WC gives calcium tin sulfide (CaSn2S3) (P-3m1) a hole mass (harmonic mean over directions) of 0.178 m_e, a shear modulus (Hill average) of 34.45 GPa, a Young's modulus (Hill average) of 87.22 GPa, an elastic constant C11 of 103.3 GPa and an elastic constant C12 of 32.71 GPa.

mBJ gives YZrNO2 (I212121) a hole mass (harmonic mean over directions) of 1.191 m_e.